- cubic SrTiO₃(110)/tetragonal CdZnTe₂(100) [zincblende (110)] interface: r²SCAN+rVV10 W_sep 0.410 J/m², closest atomic contact across the interface 1.93 Å, interface dipole potential -0.580 eV
- hexagonal Al₅C₃N(0001)/rock-salt NaI(110) interface: r²SCAN+rVV10 W_sep 0.285 J/m², closest atomic contact across the interface 3.09 Å, interface dipole potential 0.0161 eV
- tetragonal Sn(100)/rhombohedral Y₂C(0001) interface, lattice match 2: r²SCAN+rVV10 W_sep 2.48 J/m², closest atomic contact across the interface 3.12 Å, V_CPD 0.0587 eV
- CrB-type NiB(010)/orthorhombic NiSi(111) interface: r²SCAN+rVV10 W_sep 3.17 J/m², closest atomic contact across the interface 1.94 Å, V_CPD 0.490 eV
- tetragonal Cu₂ZnSiTe₄(103)/tetragonal CuInSe₂(103) interface, lattice match 2: r²SCAN+rVV10 W_sep 1.29 J/m², closest atomic contact across the interface 2.37 Å, interface dipole potential -0.607 eV
- Pm-3n Mo3Ga(100) on P4/nmm Ba2OTe(001): r²SCAN+rVV10 (remark: this method failed a lab check: work of separation) W_sep 1.39 J/m²
- cubic CdSe(110)/hexagonal MoSe₂(0001) interface, lattice match 2: r²SCAN+rVV10 W_sep 0.232 J/m², closest atomic contact across the interface 3.34 Å, interface dipole potential 0.0748 eV
- P6/mmm LaGa2(0001) on Fm-3m ThO2(111): r²SCAN+rVV10 (remark: this method failed a lab check: work of separation) W_sep 0.771 J/m²
- cubic MgAl₂O₄(110)/cubic GeTe(110) interface, lattice match 2: r²SCAN+rVV10 W_sep 0.907 J/m², closest atomic contact across the interface 1.87 Å, interface dipole potential 0.177 eV
- P-3m1 Zr5Te6(11-20) on R3m Sb2TeSe2(0001): r²SCAN+rVV10 (remark: this method failed a lab check: work of separation) W_sep 0.789 J/m²
- rhombohedral GeSb₂Te₄(0001)/hexagonal WSe₂(0001) interface: r²SCAN+rVV10 W_sep 0.270 J/m², closest atomic contact across the interface 3.69 Å, interface dipole potential 0.0208 eV
- bcc Mo(111)/tetragonal WSi₂(110) interface: r²SCAN+rVV10 W_sep 4.53 J/m², closest atomic contact across the interface 2.35 Å, V_CPD -0.337 eV
- P42/ncm AuBr(001) on Fm-3m CsH(100): r²SCAN+rVV10 W_sep 0.190 J/m², closest atomic contact across the interface 3.22 Å, interface dipole potential 0.806 eV
- hexagonal NbN(101̄0)/post-perovskite CaPtO₃(011) interface, lattice match 2: r²SCAN+rVV10 (remark: this method failed a lab check: work of separation) W_sep 1.65 J/m²
- Fd-3m La2Hf2O7(110) on P-421m BaSe3(001), fit 2: r²SCAN+rVV10 W_sep 0.294 J/m², closest atomic contact across the interface 2.01 Å, interface dipole potential -0.667 eV
- hexagonal TaSi₂(101̄0)/orthorhombic BaB₂Se₆(001) interface: r²SCAN+rVV10 (remark: this method failed a lab check: work of separation) W_sep 1.54 J/m²
- P4/nmm LaSF(001) on P4mm BaTiO3(100): r²SCAN+rVV10 W_sep 1.05 J/m², closest atomic contact across the interface 2.53 Å, interface dipole potential -0.161 eV
- monoclinic Nb₂O₅(100)/orthorhombic LaGaO₃(110) interface: r²SCAN+rVV10 W_sep 1.55 J/m², closest atomic contact across the interface 2.12 Å, interface dipole potential 2.18 eV
- Fm-3m Al(110) on P2/c GdTaO4(001), fit 2: r²SCAN+rVV10 (remark: this method failed a lab check: work of separation) W_sep 1.05 J/m²
- cubic ZrN(100)/orthorhombic FeAl₆(001) interface: r²SCAN+rVV10 W_sep 1.86 J/m², closest atomic contact across the interface 1.94 Å, V_CPD -2.09 eV
- tetragonal Th₂N₂Te(101)/cubic Ge(111) interface: r²SCAN+rVV10 W_sep 1.10 J/m², closest atomic contact across the interface 1.93 Å, interface dipole potential -2.00 eV
- cubic TiW(100) [bcc (100)]/tetragonal Ca₄Sb₂O(001) interface: r²SCAN+rVV10 (remark: this method failed a lab check: work of separation) W_sep 1.70 J/m²
- orthorhombic Y₃TaO₇(010)/monoclinic BiVO₄(010) interface: r²SCAN+rVV10 W_sep 1.25 J/m², closest atomic contact across the interface 2.07 Å, interface dipole potential -0.203 eV
- I4/mmm Ba2ZnN2(101) on F-43m GaAs(111)B, fit 3: r²SCAN+rVV10 W_sep 1.76 J/m², closest atomic contact across the interface 1.90 Å, interface dipole potential -4.22 eV